| compound | symmetry | system | theory | formation enthalpy [eV atom⁻¹] |
|---|---|---|---|---|
| In2Ir | Fddd | - | r2SCAN | -0.25 |
| K4TeI2 | P-3m1 | - | r2SCAN+rVV10 | -1.36 |
| Be3Te2Br2 | I-42d | - | r2SCAN+rVV10 | -0.73 |
| Al2Ga2Ru4Si | I4/mmm | - | r2SCAN | -0.59 |
| Bi4Sm2O9 | Ibam | no spin | r2SCAN | -2.11 |
| HfPS | P4/nmm | - | r2SCAN | -1.29 |
| AlGaPt | R-3m | - | r2SCAN | -0.81 |
| AlCdFe3B3 | Pmmn | - | r2SCAN | -0.22 |